Os/InGaP2(110) contact by DFT (r2SCAN) -> interface energy 1.72 J/m²
HfSi/BAs(001) contact by DFT (r2SCAN) -> interface energy 0.854 J/m²
Ir on InAs(110) by DFT (r2SCAN) -> interface energy 1.09 J/m²
Sc3Si5/InGaP2(110) contact by DFT (r2SCAN) -> interface energy 0.0206 J/m²
NiSi2/AlSb(001) contact by DFT (r2SCAN) -> interface energy 0.845 J/m²
Sc on In2AsP(001) by DFT (r2SCAN) -> interface energy -2.65 J/m²
ScGe/Si(100) contact by DFT (r2SCAN) -> interface energy -0.120 J/m²
ErSi/Si(111) contact by DFT (r2SCAN) -> interface energy 0.928 J/m²
NbB2 on InAs(110) by DFT (r2SCAN) -> interface energy 1.47 J/m²
Ni3Ge/Ge(110) contact by DFT (r2SCAN) -> interface energy 0.809 J/m²
Ti/Cd2SeTe(110) contact by DFT (r2SCAN) -> interface energy -0.138 J/m²
Zr/BeTe(110) contact by DFT (r2SCAN) -> interface energy -0.161 J/m²
Os/Ge(110) contact by DFT (r2SCAN) -> interface energy 1.85 J/m²
Ru/CdS(10-10) contact by DFT (r2SCAN) -> interface energy 1.34 J/m²
Mg/InP(110) contact by DFT (r2SCAN) -> interface energy -0.480 J/m²
ZrSi2/SiGe(110) contact by DFT (r2SCAN) -> interface energy 1.15 J/m²
Zr on ZnTe(001) by DFT (r2SCAN) -> interface energy -0.407 J/m²
Pb/GaSb(110) contact by DFT (r2SCAN) -> interface energy 0.469 J/m²
Cr/Ge(100) contact by DFT (r2SCAN) -> interface energy 1.38 J/m²
Ru2Si/AlSb(110) contact by DFT (r2SCAN) -> interface energy 0.851 J/m²
Mo3Ge/Si(111) contact by DFT (r2SCAN) -> interface energy 0.823 J/m²
Pt/GaP(110) contact by DFT (r2SCAN) -> interface energy -0.852 J/m²
Ir on AlGaAs2(110) by DFT (r2SCAN) -> interface energy 0.848 J/m²
TiSi/InGaP2(110) contact by DFT (r2SCAN) -> interface energy 0.688 J/m²